Simulation summary

Ga2O3 (amorphous), reaction Ga-O + H2 → Ga-H + H-O of one molecule with one Ga-O bond, bare site, one typical 1.87 Å bond, target Ga with 4 O neighbors, leaving O with 3 Ga neighbors, angles to the bond 111° and 121° by r2SCAN+rVV10 (remark: a learned potential made the glass) -> partial charge of the attacked gallium from Bader analysis 1.91 e, Bader effective charge of the departing O atom -1.29 e